Computed values

At the GGA-PBEsol level, TiTa3NbC4 (Cm) shows a calculated band-gap energy of 0.00 eV.
According to HSE12s, NaCoNi2O6(010) surface (#12) (t_film = 12.5 Å) has a calculated band-gap energy of 2.35 eV.